First-principles data

Formula, Space group, System, Method, Strain energy [meV per atom], Mean in-plane normal stress in the tension-positive convention [GPa]
tetragonal Sn₂Rh, "I4/mcm, #140", -2% biaxial strain in the (110) plane, MACE-MPA-0 (machine-learned potential), 11.34, -4.720